[r2SCAN] ZrSnO4 (C2/c): phonon contribution to the Helmholtz free energy (T = 50 K) = 70 meV atom⁻¹, phonon contribution to the Helmholtz free energy (T = 100 K) = 68 meV atom⁻¹, phonon contribution to the Helmholtz free energy (T = 200 K) = 61 meV atom⁻¹, phonon contribution to the Helmholtz free energy (T = 298 K) = 46 meV atom⁻¹, phonon contribution to the Helmholtz free energy (T = 600 K) = -35 meV atom⁻¹, phonon contribution to the Helmholtz free energy (T = 1000 K) = -197 meV atom⁻¹
[r2SCAN with spin–orbit coupling] LiHC₂O₂ (P-1), conduction electrons: peak τ-scaled power factor σS²/τ at 300 K = 12 ×10¹⁰ W/(m K² s), peak τ-scaled power factor σS²/τ at 600 K = 18 ×10¹⁰ W/(m K² s), peak τ-scaled power factor σS²/τ at 900 K = 16 ×10¹⁰ W/(m K² s)